Compound  Space group  Theory  Refractive index at 589 nm (across c)  Refractive index at 589 nm (along c)
trigonal SrPuRuO₆  No. 163  r2SCAN shifted to the HSE06 gap  2.67  2.15
rhombohedral InUCl₆  No. 148  r2SCAN+U shifted to the HSE06 gap  2.21  2.28